r2SCAN ΔSCF on r2SCAN+rVV10 geometries predicts that a surface O atom (bonded to Si, and to In of the adsorbate; 0.5 Å below the adsorbate-free surface's top heavy atom; one of 2 alike) beside the adsorbed product of the step O-H* + (O)2InMe* → (O)3In* + CH4 (earlier: InMe3 binds at O-H and loses Me as CH4, then the grafted group loses Me as CH4 to another O-H) on amorphous SiO2 bearing 4.1 OH groups per square nanometer (adsorption density 0.69 nm⁻²) (remark: its lab check passed, but had no case like this; one small patch, and a learned potential made the glass; the surface is metastable, as it has a lower form; the product may have lower forms) has an O 1s binding energy (referenced to the vacuum level of the adsorbate-free surface, calibrated to one measured line) of 537.26 eV, a ΔBE(O 1s) vs. the substrate peak of -0.94 eV, an initial-state O 1s chemical shift referenced to the substrate signal of -0.38 eV and an O 1s core-level shift from the substrate line (final-state part only) of -0.56 eV.
PBEsol ΔSCF on r2SCAN+rVV10 geometries gives a surface O atom (bonded to H and 2 Hf; 0.1 Å above the adsorbate-free surface's top heavy atom) beside reacted HBr (split into Br (on Hf) and H (on O)) on bare monoclinic HfO2(-111) (coverage 0.76 per nm²) (remark: its lab check passed, but had no case like this; other products may be lower) an O 1s binding energy (referenced to the vacuum level of the adsorbate-free surface, calibrated to one measured line) of 537.00 eV and a ΔBE(O 1s) vs. the substrate peak of 1.35 eV.
HSE06 ΔSCF on r2SCAN+rVV10 geometries predicts that a surface O atom (bonded to H and 2 Al; donating an H bond to O; 2.5 Å below the adsorbate-free surface's top heavy atom) beside reacted PCl3 (split into Cl2P (on O) and HCl (with H from the slab, with no bond to the surface)) on amorphous Al2O3 bearing 7.2 OH groups per square nanometer (adsorption density 0.90 nm⁻²) (remark: its lab check passed, but had no case like this; one small patch, and a learned potential made the glass; the surface is metastable, as it has a lower form; other products may be lower) has an O 1s binding energy (referenced to the vacuum level of the adsorbate-free surface, calibrated to one measured line) of 537.84 eV and a ΔBE(O 1s) vs. the substrate peak of 1.84 eV.
r2SCAN ΔSCF on r2SCAN+rVV10 geometries predicts that a surface O atom (bonded to 2 Zn, and to Si of the adsorbate; 0.1 Å above the adsorbate-free surface's top heavy atom) beside reacted SiH2I2 (split into H2ISi (on O) and I (on Zn)) on clean amorphous InGaZnO4 (adsorption density 0.86 nm⁻²) (remark: its lab check passed, but had no case like this; one small patch, and a learned potential made the glass; other products may be lower) has an O 1s binding energy (referenced to the vacuum level of the adsorbate-free surface, calibrated to one measured line) of 537.18 eV, a ΔBE(O 1s) vs. the substrate peak of 1.15 eV, an initial-state O 1s chemical shift referenced to the substrate signal of 0.48 eV and an O 1s core-level shift from the substrate line (final-state part only) of 0.67 eV.
HSE06 ΔSCF on r2SCAN+rVV10 geometries gives a surface O atom (bonded to 3 La, and to Si of the adsorbate; 0.1 Å below the adsorbate-free surface's top heavy atom) beside the adsorbed product of the step O-H* + SiMe3(NMe2) → O-SiMe3* + HNMe2 on hydroxylated hexagonal La2O3(0001) (10.0 OH/nm²) (adsorption density 0.83 nm⁻²) (remark: its lab check passed, but had no case like this; one of several forms of this termination; the surface is metastable, as it has a lower form; the product may have lower forms; a little less sure, as it converged slowly) an O 1s binding energy (referenced to the vacuum level of the adsorbate-free surface, calibrated to one measured line) of 533.84 eV.
r2SCAN ΔSCF on r2SCAN+rVV10 geometries gives a surface O atom (bonded to 2 H and Zr; donating an H bond to S; 0.5 Å above the adsorbate-free surface's top heavy atom) beside reacted HexSH (split into C6H13S (on Zr) and H (on O)) on hydroxylated m-ZrO2(-111) slab with 4.5 bridge-bonded OH per nm² of surface (adsorption density 0.75 nm⁻²) (remark: its lab check passed, but had no case like this; other products may be lower) an O 1s binding energy (referenced to the vacuum level of the adsorbate-free surface, calibrated to one measured line) of 537.92 eV, a ΔBE(O 1s) vs. the substrate peak of 3.26 eV, an initial-state O 1s chemical shift referenced to the substrate signal of 1.70 eV and an O 1s core-level shift from the substrate line (final-state part only) of 1.56 eV.
RPBE ΔSCF on r2SCAN+rVV10 geometries predicts that an O atom (bonded to 3 Mo of the surface) of reacted MeSO3H (split into CH3OS (on Mo), O (on Mo) and OH (on Mo)) on clean Mo(110) surface (adsorption density 0.89 nm⁻²) (remark: its lab check passed, but had no case like this; other products may be lower) has an O 1s core-electron binding energy (CEBE) from EF on a scale anchored to one measured line of 530.21 eV.
PBEsol ΔSCF on r2SCAN+rVV10 geometries gives a surface O atom (bonded to 3 Ru, and to Hf of the adsorbate; 0.1 Å above the adsorbate-free surface's top heavy atom) beside intact adsorbed Hf(OMe)4 on Ru(0001), with a quarter layer of O in hcp hollows (2×2) (coverage 0.99 per nm²) (remark: its lab check passed, but had no case like this) an O 1s core-electron binding energy (CEBE) from EF on a scale anchored to one measured line of 530.77 eV.
RPBE ΔSCF on r2SCAN+rVV10 geometries gives an O atom (in C5CrO5; bonded to C, and to Si of the surface) of reacted Cr(CO)6 (split into C5CrO5 (on Ni and Si) and CO (on Ni)) on pristine (010) facet of Pnma NiSi (smallest lattice constant b) (adsorption density 0.89 nm⁻²) (remark: its lab check passed, but had no case like this; the thin slab distorts; the surface is metastable, as it has a lower form; other products may be lower) an O 1s core-electron binding energy (CEBE) from EF on a scale anchored to one measured line of 533.15 eV.
PBEsol ΔSCF on r2SCAN+rVV10 geometries predicts that a surface O atom (bonded to 2 Ti, and to Si of the adsorbate; 0.2 Å above the adsorbate-free surface's top heavy atom) beside the adsorbed product of the step SiMe3(NMe2) → SiMe3* + NMe2* on bare (101) surface of anatase TiO2 (adsorption density 0.86 nm⁻²) (remark: its lab check passed, but had no case like this; the product may have lower forms) has an O 1s binding energy (referenced to the vacuum level of the adsorbate-free surface, calibrated to one measured line) of 536.49 eV and a ΔBE(O 1s) vs. the substrate peak of 0.82 eV.